Simulation summary

## amorphous InGaZnO4 of low density (5.53 g/cm³), In atom (bonded to 5 O; 3.53 Å from the defect) at interstitial H (charge -1; as a hydroxyl; nearest metals In at 2.6 Å, Ga at 2.6 Å, Ga at 3.1 Å, In at 3.3 Å and Ga at 3.4 Å)
r2SCAN results
remark: such values missed their lab check, which had only other elements; a learned potential made the glass; metals trap two of the electrons, and in HSE06 such forms are almost never as stable as charge +1
¹¹⁵In NMR quadrupolar coupling parameter C_Q: 232 MHz
asymmetry parameter η of the electric field gradient tensor: 0.71